Simulation summary

According to MACE-MPA-0+D3(BJ) (machine-learned potential), orthorhombic Sn2ZnO3 in Pmmn has a B_0 of 36 GPa.
According to DFT (r2SCAN), Si at the B position (SiB) in calcite-type ytterbium borate (1 in 8) (remark: 4f levels left out; 4f moments left out) has a total magnetic moment per cell of 1 μB and a largest local magnetic moment (spin contribution) of 0.263 μB.
At the PBEsol+DMFT level, Zn at the Al position (ZnAl) (next to 6 Al, 4 Co and 4 Cu) in tetragonal RuCoCu2Al4 in P4mm (1 in 16) shows a highest long-lived on-site d-electron moment in the paramagnetic (PM) phase of 0.199 μB and a max. instantaneous d moment of 1.345 μB.
At the DFT (r2SCAN) level, monoclinic Cu4Pd3In3Sn2 in Cm shows an electronic density of states near the Fermi level (within about 0.4 eV) of 0.368 states/eV per atom.